Calculated properties

polar orthorhombic (Pca21) HfO2 with La on 6.25% of the cation sites and Ta on 6.25% of the cation sites, (001) film at +2% biaxial strain, one quasi-random Hf28La2Ta2O64 cell, lowest unconstrained path found for polarization reversal in 32 formula units by r²SCAN+rVV10 → volume per cation at the transition state 35.02 Å3, calculated energy band gap (at the transition state) 4.27 eV
wurtzite GaN with Li on 4.17% of the cation sites and P on 4.17% of the cation sites, stress-free, one quasi-random Ga44Li2P2N48 cell, lowest unconstrained path found for polarization reversal in 48 formula units by r²SCAN+rVV10 → volume per cation at the transition state 22.89 Å3, (c/a)_TS 1.642, calculated energy band gap (at the transition state) 1.82 eV
HfO2:Lu (Pca2₁, 6.25% cation-site substitution, 1.56% of O sites vacant for charge balance), (111)-oriented film at -2% biaxial strain, single Hf30Lu2O63 special quasirandom structure, lowest unconstrained polarization-switching path found for 32 formula units by r²SCAN+rVV10 → volume per cation at the transition state 33.16 Å3, calculated energy band gap (at the transition state) 4.33 eV
zinc-blende-type ZnO alloyed with Na and Sc at cation fractions of 8.33% and 8.33%, respectively, fully relaxed, single Zn40Na4Sc4O48 SQS by r²SCAN+rVV10 → V per cation 24.22 Å3
rock salt AlN with Be on 25% of the cation sites and Ge on 25% of the cation sites, stress-free, one quasi-random Al24Be12Ge12N48 cell by r²SCAN+rVV10 → V per cation 16.58 Å3
rock salt AlN with Fe on 4.17% of the cation sites, stress-free, one quasi-random Al46Fe2N48 cell by r²SCAN+rVV10 → V per cation 16.55 Å3, net spin magnetic moment of the simulation cell, parallel initial spins 2 μ_B
polar orthorhombic (Pca21) HfO2 with N on 3.12% of the anion sites and compensating vacancies on 1.56% of the O sites, (111) film at -2% biaxial strain, Hf32O61N2 cell, uniform polarization reversal through the tetragonal structure by r²SCAN+rVV10 (remark: the tetragonal structure is distorted) → volume per cation at the transition state 32.98 Å3, calculated energy band gap (at the transition state) 4.10 eV
cation-codoped polar orthorhombic ZrO2 containing La (6.25% of cation sites) and Ta (6.25% of cation sites), Zr28La2Ta2O64 SQS supercell, one configuration, matched to the polar phase's (001) plane at 0% biaxial strain, own lowest-energy orientation by r²SCAN+rVV10 → V per cation 34.48 Å3, in-plane film stress, averaged over the two in-plane directions (tensile > 0) 0.0 GPa
cation-codoped polar orthorhombic Hf0.5Zr0.5O2 containing Mg (3.12% of cation sites) and Ta (6.25% of cation sites), fully relaxed at zero stress, one Zr15Hf14Ta2MgO64 special quasirandom structure, uniform switching path that exchanges the polar and spacer layers by r²SCAN+rVV10 (remark: another path to the same state is lower) → volume per cation at the transition state 35.40 Å3, calculated energy band gap (at the transition state) 4.63 eV
rock salt AlN with Li on 2.08% of the cation sites and Hf on 4.17% of the cation sites, stress-free, one quasi-random Al45Hf2LiN48 cell by r²SCAN+rVV10 → V per cation 16.85 Å3
zinc blende AlN with Sr on 16.7% of the cation sites and Hf on 16.7% of the cation sites, stress-free, one quasi-random Al32Sr8Hf8N48 cell by r²SCAN+rVV10 → V per cation 24.98 Å3
HfO2 in the non-polar Pbcn orthorhombic phase with La at 6.25% of the cation sites and O vacancies at 1.56% (charge-compensating) plus 1.56% (uncompensated) of the O sites, fully relaxed, single Hf30La2O62 SQS by r²SCAN+rVV10 → V per cation 36.67 Å3
cation-codoped polar orthorhombic ZrO2 containing La (12.5% of cation sites) and Mo (6.25% of cation sites), fully relaxed, one Zr26La4Mo2O64 SQS, lowest unconstrained polarization switching pathway found for 32 f.u. by r²SCAN+rVV10 → volume per cation at the transition state 35.76 Å3, calculated energy band gap (at the transition state) 2.24 eV
layered hexagonal AlN co-doped with 8.33 cat% Mg and 8.33 cat% Si, held flat, epitaxial constraint: wurtzite-phase (0001), biaxial strain 0%, single quasirandom configuration, Al40Mg4Si4N48 by r²SCAN+rVV10 → V per cation 18.45 Å3, c/a 1.417, in-plane film stress, averaged over the two in-plane directions (tensile > 0) -33.1 GPa
wurtzite Al0.75Sc0.25N with silicon substituted on 6.25% of cation sites and a compensating cation-vacancy concentration of 2.08% of cation sites, (0001)-oriented film at -1% biaxial strain, single Al32Sc12Si3N48 special quasirandom structure, lowest unconstrained polarization-switching path found for 48 formula units by r²SCAN+rVV10 → volume per cation at the transition state 22.56 Å3, (c/a)_TS 1.620, calculated energy band gap (at the transition state) 3.25 eV
polar orthorhombic (Pca21) ZrO2 with Mg on 3.12% of the cation sites, compensating vacancies on 1.56% of the O sites and uncompensated vacancies on 3.12% of the O sites, stress-free, one quasi-random Zr31MgO61 cell by r²SCAN+rVV10 → V per cation 33.69 Å3, mean polar displacement of the anions from their fluorite sites 0.269 Å
layered hexagonal GaN co-doped with 8.33 cat% Ca and 8.33 cat% Hf, held flat, epitaxial constraint: wurtzite-phase (0001), biaxial strain -2%, single quasirandom configuration, Ga40Ca4Hf4N48 by r²SCAN+rVV10 → V per cation 23.51 Å3, c/a 1.662, in-plane film stress, averaged over the two in-plane directions (tensile > 0) -23.7 GPa
Al,Mo co-doped antipolar orthorhombic Pbca ZrO2 with 12.5% Al and 6.25% Mo on the cation sites, fully relaxed, single Zr26Al4Mo2O64 SQS by r²SCAN+rVV10 → V per cation 32.69 Å3
Y,V co-doped antipolar orthorhombic Pbca Hf0.5Zr0.5O2 with 9.38% Y and 9.38% V on the cation sites, fully relaxed, single Hf13Zr13Y3V3O64 SQS by r²SCAN+rVV10 → V per cation 33.12 Å3
rocksalt-structured Al0.75Sc0.25N with 2.08% of its cation sites taken by Mg and 2.08% by Hf, fully relaxed, single Al34Sc12HfMgN48 SQS by r²SCAN+rVV10 → V per cation 18.38 Å3
Nd-doped monoclinic ZrO2 (P21/c) with Nd on 6.25% of cation sites and charge-compensating vacancies on 1.56% of O sites, Zr30Nd2O63 SQS supercell, one configuration, matched to the polar phase's (001) plane at -2% biaxial strain, own lowest-energy orientation by r²SCAN+rVV10 → V per cation 34.41 Å3, in-plane film stress, averaged over the two in-plane directions (tensile > 0) -9.0 GPa
polar orthorhombic (Pca21) ZrO2, (101) film, εxx = εyy = -2%, lowest unconstrained switching pathway found, 32 f.u. switched by r²SCAN+rVV10 → volume per cation at the transition state 32.93 Å3, calculated energy band gap (at the transition state) 4.42 eV
wurtzite AlN with Sr on 12.5% of the cation sites and Ge on 12.5% of the cation sites, stress-free, one quasi-random Al36Sr6Ge6N48 cell, uniform polarization reversal through the layered hexagonal structure by r²SCAN+rVV10 → volume per cation at the transition state 21.94 Å3, (c/a)_TS 1.277, calculated energy band gap (at the transition state) 1.79 eV
Hf0.5Zr0.5O2:Tb (Pca2₁, 18.8% cation-site substitution, 4.69% of O sites vacant for charge balance), fully relaxed, one Hf13Zr13Tb6O61 SQS, lowest unconstrained polarization switching pathway found for 32 f.u. by r²SCAN+rVV10 (remark: the polar phase is strongly distorted; a more distorted form of the stress-free polar phase is lower; 4f levels left out) → volume per cation at the transition state 34.64 Å3, calculated energy band gap (at the transition state) 3.53 eV
Sc-doped, O-deficient tetragonal Hf0.25Zr0.75O2 (P42/nmc) with Sc on 12.5% of cation sites and compensating vacancies on 3.12% of O sites, fully relaxed, single Zr21Hf7Sc4O62 SQS by r²SCAN+rVV10 → V per cation 32.96 Å3
cation-codoped polar orthorhombic HfO2 containing Sc (6.25% of cation sites) and W (3.12% of cation sites), no applied stress, one quasirandom Hf29Sc2WO64 supercell, single-domain homogeneous reversal, Pbcm-mediated, O crossing from one side of the cation planes to the other by r²SCAN+rVV10 → volume per cation at the transition state 32.20 Å3, calculated energy band gap (at the transition state) 2.89 eV
polar orthorhombic (Pca21) HfO2 with Ca on 3.12% of the cation sites and Mo on 3.12% of the cation sites, stress-free, one quasi-random Hf30CaMoO64 cell, uniform polarization reversal with oxygen crossing the cation planes, through Pbcm by r²SCAN+rVV10 → volume per cation at the transition state 32.44 Å3, calculated energy band gap (at the transition state) 2.08 eV
ZrO2:Ba (Pca2₁, 6.25% cation-site substitution, 3.12% of O sites vacant for charge balance), (111)-oriented film at +2% biaxial strain, single Zr30Ba2O62 special quasirandom structure, lowest unconstrained polarization-switching path found for 32 formula units by r²SCAN+rVV10 (remark: the polar phase is strongly distorted) → volume per cation at the transition state 34.95 Å3, calculated energy band gap (at the transition state) 3.94 eV
Y,P co-doped antipolar orthorhombic Pbca HfO2 with 9.38% Y and 9.38% P on the cation sites, fully relaxed, single Hf26Y3P3O64 SQS by r²SCAN+rVV10 → V per cation 33.76 Å3
P42/nmc tetragonal HfO2 containing 6.25% barium and 6.25% tungsten on the metal sites, fully relaxed, single Hf28Ba2W2O64 SQS by r²SCAN+rVV10 (remark: the tetragonal cell is distorted, and is tetragonal only on average) → V per cation 34.18 Å3
Be and Ti co-doped wurtzite AlN (16.7% and 16.7% of cation sites, respectively), unstressed, one Al32Be8Ti8N48 SQS, uniform polarity inversion across the flat-layer hexagonal state by r²SCAN+rVV10 → volume per cation at the transition state 19.36 Å3, (c/a)_TS 1.289, calculated energy band gap (at the transition state) 0.58 eV
Sn-alloyed polar Pca2₁ HfO2 with Sn on 6.25% of cation sites, (111)-oriented film at +2% biaxial strain, single Hf30Sn2O64 special quasirandom structure, lowest unconstrained polarization-switching path found for 32 formula units by r²SCAN+rVV10 → volume per cation at the transition state 33.60 Å3, calculated energy band gap (at the transition state) 4.28 eV